Calculated properties

Crystal, Space group, System, Method, Result
Li4CdN2, C2/m, +1.2% biaxial strain in the (0001) plane, MACE-MPA-0 (machine-learned potential), "energy relative to the unstrained cell 1.231 meV/atom; mean in-plane stress, positive in tension 1.402 GPa"
WNi5PtCu5, "Cm, no. 8", -, r2SCAN, volume 11.7 Å³/atom